crystal; symmetry; case; method; remark; result
Ba2AlNbO6; Fm-3m; -; TASK; doubtful; effective mass of electrons 1.13 m_e
Ca2LaInN; P4/mmm; -; rev-vdW-DF2; -; DOS near EF (about ±0.2 eV) 1.002 states/eV per atom
BaCaS4; P2/c; -; PBEsol; -; volume 25.4 Å^3/atom
K2PdTe2; Immm; -; r2SCAN; -; volume 32.8 Å^3/atom
HfSnS2Se2; Cm; -4.5% axial strain along [001] at fixed cross-section; HSE06+D3(BJ); doubtful; calculated minimum direct energy gap 0.956 eV
Lu2Y2GaN5; R-3m; -; HSE06; -; K0 184 GPa
Ga5AlPBi5; P3m1; -; PET-OMat-S (machine-learned potential); -; K0 37 GPa
Sr2AuP; Fm-3m; -; PBEsol; doubtful; "orientationally averaged electronic relative permittivity εr,∞ 23.37; direction-averaged lattice contribution to the thermal conductivity at 300 K 1.423 W/(m·K); κl,avg (300 K, no isotope scattering) 1.425 W/(m·K); direction-averaged n(0) 4.834"
Mg5STe4; I-4m2; -; r²SCAN+D3(BJ); -; ΔEf -1.14 eV atom⁻¹
AgNi3AuSn; R3m; -; PET-OMat-S (machine-learned potential); -; volume 15.3 Å^3/atom
KNaAg2C4N4; P2/m; -; GAM; -; volume 21.9 Å^3/atom
In2BiSe; R-3m; -; PBEsol; -; "c13 45.44 GPa; c33 69.26 GPa; c44 27.52 GPa; Poisson's ratio from the Hill-averaged bulk and shear moduli 0.359; aggregate compressional wave velocity VP 3.084 km s⁻¹; transverse wave speed cT in a polycrystalline solid 1.447 km s⁻¹"
La2Ag2O5; C2/m; -; r2SCAN; -; "shortest Ag–neighbor distance in the first coordination shell 2.072 Å; longest Ag–neighbour distance in the first coordination sphere 2.133 Å"
IrIn2; P4/mmm; -; r2SCAN; -; volume 20.4 Å^3/atom
Li2LaBiSe3S; Pm; -; PBEsol; -; volume 23.5 Å^3/atom
Pd5ZnSe; P4/mmm; -; rSCAN; doubtful: it includes the strain energy of another functional's geometry; ΔEf -0.34 eV atom⁻¹
InGaAl2P2Sb2; Pm; -; r2SCAN; -; effective mass of electrons 0.16 m_e
HgZnTe2; R3m; -; M06-SX; -; volume 31.8 Å^3/atom
TiAgZnIn; Cmm2; -; PBEsol; -; volume 16.9 Å^3/atom
InGa4As2Sb3; Imm2; -1% isotropic strain within the (001) plane; r2SCAN; doubtful: the gap is so narrow that the bands may be crossed or inverted; calculated minimum direct energy gap 0.129 eV
Cs4Ca2TeS3; Cm; -; PBEsol; -; "hole eff. mass (directional harmonic avg.) 1.186 m_e; Γ-point frequency of the computational cell's topmost phonon branch 300.0 cm⁻¹; ΔH_mix relative to Cs2CaTe2 (Ibam) and Cs2CaS2 (Ibam) 4.811 meV atom⁻¹"
GaAlSSe2; Cc; -3% isotropic strain within the (001) plane; OFR2; -; calculated VBM–CBM gap 2.35 eV
CoSb2-type IrN2; -; biaxially strained by +2.4% in the (010) plane, cell otherwise fixed; PBEsol; -; lowest Γ-point phonon frequency excluding acoustic modes (imaginary reported as negative) 165.5 cm⁻¹
Pb3Zn2S5; R-3m; -; PBEsol; -; volume 21.4 Å^3/atom
BaRu2AsP; I4mm; -; HSE06; -; volume 20.4 Å^3/atom
YHCl2; P63/mmc; -; r²SCAN+D3(BJ); -; lowest Γ-point phonon frequency excluding acoustic modes (imaginary reported as negative) 23.61 cm⁻¹
AgPtNiZn; I-4m2; -; PET-OMat-S (machine-learned potential); -; "arithmetic mean of the Voigt and Reuss shear moduli 33.66 GPa; VRH Young's modulus 93.67 GPa; c11 158.0 GPa; c12 130.2 GPa; c13 137.2 GPa; c33 179.0 GPa"
Cd3Zn2STe4; Cm; -3.6% isotropic strain within the (010) plane; HSE06; -; "longest Te–neighbour distance in the first coordination sphere 2.799 Å; lattice strain Δd/d0 of the (010) planes 3.237 %"
hcp Mg; P63/mmc; -3.6% uniaxial strain along [11-20], other dimensions held; AM05; -; "DOS near EF (about ±0.2 eV) 0.393 states/eV per atom; mean magnitude of the group velocity on the Fermi surface 9.211 10⁵ m/s; Drude plasma energy ħω_p averaged over directions 7.596 eV; directionally averaged resistivity–mean free path product 9.666 10⁻¹⁶ Ω m²; applied uniaxial stress (σ > 0 for tension) -2.518 GPa"
wurtzite AlSb; P63mc; -1.5% isotropic strain within the (0001) plane; PET-MAD-S 1.6 (machine-learned potential); -; "E(ε) − E(0) 4.942 meV atom⁻¹; average in-plane stress (tensile positive) -1.812 GPa"
ZrSe3; P21/m; biaxially strained by +3% in the (001) plane, cell otherwise fixed; r²SCAN+D3(BJ); -; lowest Γ-point phonon frequency excluding acoustic modes (imaginary reported as negative) 48.14 cm⁻¹
Nb2ReZn; P4/mmm; -; HSE06; -; Debye temperature (elastic) 340.6 K